Calculated properties

DFT-r2SCAN run on rutile-phase GeO2 (space group P42/mnm) with 6.25% of the Ge atoms replaced by W (2.2×10²¹ cm⁻³), periodic charge-neutral dopants, lattice of the undoped crystal from r2SCAN, site point group mmm, no spin-orbit coupling (remark: not checked against measurements; another form is close in energy, and other methods may prefer it; one dopant per cell can't show mixed charge states; dopant states pin the Fermi level, so the carrier count is an estimate) finished: ratio of free-electron concentration to dopant concentration = 0.02
DFT-r2SCAN run on cubic SrTiO3 (Pm-3m) with H on 4.17% of the O sites (2.1×10²¹ cm⁻³), periodic array of neutral dopants, at the undoped r2SCAN lattice, no spin-orbit coupling (remark: not checked against measurements) finished: ratio of free-electron concentration to dopant concentration = 1
TASK on r2SCAN geometries run on GaAlAs2 (P-4m2) with Te on 6.25% of the As sites (1.4×10²¹ cm⁻³), ordered alloy, periodic array of neutral dopants, at the undoped r2SCAN lattice, no spin-orbit coupling (remark: not checked against measurements) finished: ratio of free-electron concentration to dopant concentration = 1
r2SCAN on r2SCAN+rVV10 geometries run on HfS2 (P-3m1) with 1.04% of the S sites occupied by Cl (3.1×10²⁰ cm⁻³), layered bulk, neutral dopants in a periodic supercell, undoped r2SCAN+rVV10 lattice parameters, without SOC (remark: not checked against measurements) finished: ratio of free-electron concentration to dopant concentration = 1
LAK on r2SCAN geometries run on O-substituted InN (P63mc, N-site dopant fraction 2.78%, dopant density 8.9×10²⁰ cm⁻³), periodic neutral impurities, r2SCAN lattice of the undoped host, spin-orbit coupling neglected (remark: not checked against measurements) finished: ratio of free-electron concentration to dopant concentration = 1